Calculated properties

Compound	Space group	Theory	Result
LaCuTa2O7Cl	P4/mmm	r²SCAN+U	ΔHf -2.87 eV atom⁻¹
Sc2IrAg	Fm-3m	r2SCAN	mean atomic volume 18.0 Å^3/atom
olivine-type ErGeNaO4	-	r2SCAN	electric field gradient Vzz at Na 1.30 ×10²¹ V/m²; EFG asymmetry parameter η at the Na site 0.46; size of the Na NMR quadrupolar coupling CQ 3.27 MHz; position of the highest-frequency peak in the sodium NQR spectrum 1.69 MHz; electric field gradient Vzz at Ge 6.17 ×10²¹ V/m²; EFG asymmetry parameter η at the Ge site 0.94
Au2F8Ru	No. 2	r²SCAN+rVV10	first-neighbor distance r(Ru–F) 1.86 Å; first-neighbor distance r(Au–F) 1.98 Å
AlInV4	No. 123	r2SCAN	number of 3d electrons per vanadium atom in filled states 4.0; centroid of the occupied V 3d PDOS (EF = 0) -1.22 eV; number of 5s electrons per indium atom in filled states 1.1; centroid of the occupied In 5s PDOS (EF = 0) -6.12 eV; number of 5p electrons per indium atom in filled states 2.5; centroid of the occupied In 5p PDOS (EF = 0) -2.86 eV
AgZn2Zr2	No. 127	r2SCAN	mean atoms-in-molecules (AIM) charge on Zr 1.39 e; mean atoms-in-molecules (AIM) charge on Ag -0.95 e; mean atoms-in-molecules (AIM) charge on Zn -0.92 e
CsCo2AsBr8	R-3	r²SCAN+U+rVV10	mean atoms-in-molecules (AIM) charge on Cs 0.86 e; mean atoms-in-molecules (AIM) charge on Co 1.08 e; mean atoms-in-molecules (AIM) charge on As 1.07 e; mean atoms-in-molecules (AIM) charge on Br -0.51 e
Ga3LaRu	No. 221	r2SCAN	electric field gradient Vzz at La 13.1 ×10²¹ V/m²; EFG asymmetry parameter η at the La site 0.00; size of the La NMR quadrupolar coupling CQ 65.3 MHz; position of the highest-frequency peak in the lanthanum NQR spectrum 14.0 MHz; electric field gradient Vzz at Ru 2.38 ×10²¹ V/m²; EFG asymmetry parameter η at the Ru site 0.00